Compound & System & Functional & Remark & Zn 2p3/2 relative binding energy (substrate line set to zero) [eV] & Zn 2p3/2 CLS in the initial-state approximation, relative to the substrate peak [eV] \\
\hline
hydroxylated wurtzite ZnO(0001) (5.6 bridging OH/nm²) & surface Zn atom (bonded to 3 O, and to C of the adsorbate; 1.1 Å below the adsorbate-free surface's top heavy atom) beside intact adsorbed CO, surface concentration Γ = 0.92 nm⁻² & r²SCAN ΔSCF on r²SCAN+rVV10 geometries & the slab has an unscreened polarization field; the slab's own field lowers the top's lines by roughly 0.2 eV against the substrate's; a bond of the surface opens & 0.11 & 0.52 \\